Calculated properties

Within r2SCAN+rVV10, the reaction GaBr3* → Ga vacancy + GaBr3(g) at a top Ga atom (originally bonded to 3 F and 2 O) on fluorinated β-Ga2O3(010), with 11.6 F per nm² (1.37 nm² cell) (remark: not checked against measurements; a state may be metastable; the surface is metastable, as it has a lower form) is found to have an etch product desorption energy of 3.60 eV.
The reaction Ni(tfac)* + Cl* → Ni vacancy + NiCl(tfac)(g) (tfac = trifluoroacetylacetonate) at a top Ni atom (originally bonded to 5 Cl) on NiCl2(10-14) (1.44 nm² cell) was studied in ωB97M-V//r2SCAN+rVV10 (remark: not checked against measurements), where its etch product desorption energy equals 3.07 eV.
The reaction Ga(hfac)3* → Ga vacancy + Ga(hfac)3(g) at a top Ga atom (originally bonded to 5 F) on GaF₃ in amorphous form (surface area of 1.39 nm² per cell) was studied in ωB97M-V//r2SCAN+rVV10 (remark: not checked against measurements; a state may be metastable; crowded by its periodic images; one site of one small amorphous model), where its etch product desorption energy equals 1.72 eV.
Within r2SCAN+rVV10, the reaction ZrH2* + 2 F* → Zr vacancy + ZrH2F2(g) at a top Zr atom (originally bonded to already come out onto the surface, 6.4 Å from its site, and has 6 F) on ZrO₂(-111) (monoclinic, fluorinated surface, 18.0 F/nm²) (after surface restructuring, in a cell of 1.33 nm²) (remark: not checked against measurements; includes a rearrangement of the surface; the surface has many rebuilt forms, and lower ones may exist; the surface is metastable, as it has a lower form) is found to have an etch product desorption energy of 3.19 eV.
Within rev-vdW-DF2//r2SCAN+rVV10, the reaction Al(acac)3* + 3 H* (on O) → Al vacancy holding 3 H + Al(acac)3(g) at a top Al atom (originally bonded to 3 O) on bare (0001) surface of α-Al₂O₃ (surface area of 1.37 nm² per cell) (remark: not checked against measurements; a state may be metastable; crowded by its periodic images) is found to have an etch product desorption energy of 4.11 eV.
Within r2SCAN+rVV10, the reaction Co(py)* + 2 Cl* → CoCl2(py)(g) (py = pyridine) at the added Co atom (originally bonded to 4 Cl) on CoCl2(10-14) with one added CoCl2 unit (1.49 nm² cell) (remark: not checked against measurements) is found to have an etch product desorption energy of 2.17 eV.
Within ωB97M-V//r2SCAN+rVV10, the reaction Al(hfac)3* → Al vacancy + Al(hfac)3(g) at a top Al atom (originally bonded to 5 F) on five-coordinate site of α-AlF₃(01-12) (surface area of 1.92 nm² per cell) (remark: not checked against measurements; a state may be metastable) is found to have an etch product desorption energy of 3.27 eV.
The reaction MgCl2(TMEDA)* + 2 H* (on O) → Mg vacancy holding 2 H + MgCl2(TMEDA)(g) (TMEDA = tetramethylethylenediamine) at a top Mg atom (originally bonded to 5 O) on bare MgO(100) (1.41 nm² cell) was studied in r2SCAN+rVV10 (remark: not checked against measurements; a state may be metastable), where its etch product desorption energy equals 2.04 eV.
Within HSE06-D3(BJ)//r2SCAN+rVV10, the reaction Hf(py)2* + 4 F* → HfF4(py)2(g) (py = pyridine) at the added Hf atom (originally bonded to 6 F) on (100) HfF₄ with one additional HfF₄ unit (surface area of 1.52 nm² per cell) (remark: not checked against measurements) is found to have an etch product desorption energy of 2.84 eV.
Within RPBE//r2SCAN+rVV10, the reaction InCl2* + F* → In vacancy + InFCl2(g) at a top In atom (originally bonded to 3 O and 3 F) on fluorinated bixbyite In₂O₃(111), F areal density 3.4 × 10¹⁴ cm⁻² (surface area of 1.78 nm² per cell) (remark: not checked against measurements; a state may be metastable) is found to have an etch product desorption energy of 3.02 eV.
The reaction Zn(OH)* + F* → Zn vacancy + ZnF(OH)(g) at a top Zn atom (originally bonded to 4 F and 1 O) on fluorinated wurtzite ZnO(10-10), with 11.9 F per nm² (1.34 nm² cell) was studied in ωB97M-V//r2SCAN+rVV10 (remark: not checked against measurements; the surface is metastable, as it has a lower form), where its etch product desorption energy equals 2.99 eV.
Within rev-vdW-DF2//r2SCAN+rVV10, the reaction Hf(SCH3)2* + 2 F* → Hf vacancy + HfF2(SCH3)2(g) at a top Hf atom (originally bonded to 6 F) on HfF₄(100) surface (surface area of 1.52 nm² per cell) (remark: not checked against measurements; a state may be metastable) is found to have an etch product desorption energy of 3.16 eV.